We ran r²SCAN on SrVTeO₆ (P312) (at a temperature of 300 K) and found that its lattice thermal conductivity along the a axis is 3.6 W/m·K, its lattice thermal conductivity along [010] is 3.6 W/m·K and its phonon thermal conductivity parallel to c is 2.5 W/m·K.

We ran r²SCAN on wurtzite SiC (absolute temperature 300 K) and found that its lattice thermal conductivity along the a axis is 500 W/m·K, its lattice thermal conductivity along [010] is 500 W/m·K and its phonon thermal conductivity parallel to c is 430 W/m·K. In the lab, SiC (6H, P63mc) shows a thermal conductivity of 273 W/(m K) (single crystal, along c, 300 K, semi-insulating). In the lab, SiC (α, P63mc) shows a thermal conductivity of 490 W/(m K) (in the basal plane).

When MnSbO$_{4}$ (Cmmm, no. 65) (absolute temperature 600 K) is calculated with r2SCAN+U, the phonon thermal conductivity is 16 W/m·K, the lattice thermal conductivity κ$_{pure}$ of isotopically pure material is 17 W/m·K, the phonon thermal conductivity for a grain size of 100 nm is 12 W/m·K, the phonon thermal diffusivity is 5.0 mm²/s, the C$_{V}$ per unit volume is 3.32 MJ/(m³ K) and the C$_{v}$-weighted anharmonic phonon linewidth as % of frequency is 1.9.

We ran r²SCAN on AgGaSeS (Cc) (at 300 K) and found that its phonon thermal conductivity is 0.73 W/m·K, its lattice thermal conductivity κ$_{pure}$ of isotopically pure material is 0.73 W/m·K, its phonon thermal conductivity for a grain size of 100 nm is 0.61 W/m·K, its phonon thermal diffusivity is 0.44 mm²/s, its C$_{V}$ per unit volume is 1.67 MJ/(m³ K) and its C$_{v}$-weighted anharmonic phonon linewidth as % of frequency is 4.2.

When SrO$_{2}$ (C2/c, no. 15) (absolute temperature 300 K) is calculated with r²SCAN, the lattice thermal conductivity along the a axis is 3.8 W/m·K, the lattice thermal conductivity along [010] is 3.6 W/m·K and the phonon thermal conductivity parallel to c is 3.5 W/m·K.

We ran r2SCAN+rVV10 on SrAs (P$\bar{6}$2m, no. 189) (absolute temperature 600 K) and found that its phonon thermal conductivity is 2.2 W/m·K, its lattice thermal conductivity κ$_{pure}$ of isotopically pure material is 2.2 W/m·K, its phonon thermal conductivity for a grain size of 100 nm is 1.8 W/m·K, its phonon thermal diffusivity is 1.6 mm²/s, its C$_{V}$ per unit volume is 1.35 MJ/(m³ K) and its C$_{v}$-weighted anharmonic phonon linewidth as % of frequency is 2.9.

We ran r2SCAN+rVV10 on MgAl2S4 (R-3m) (at 600 K) and found that its lattice thermal conductivity along the a axis is 11 W/m·K, its lattice thermal conductivity along [010] is 11 W/m·K and its phonon thermal conductivity parallel to c is 2.0 W/m·K.

When ZnSnSbAs (R3m) (at 300 K) is calculated with r2SCAN+rVV10, the phonon thermal conductivity is 11 W/m·K, the lattice thermal conductivity κ$_{pure}$ of isotopically pure material is 11 W/m·K, the phonon thermal conductivity for a grain size of 100 nm is 5.2 W/m·K, the phonon thermal diffusivity is 7.8 mm²/s, the C$_{V}$ per unit volume is 1.42 MJ/(m³ K) and the C$_{v}$-weighted anharmonic phonon linewidth as % of frequency is 1.2.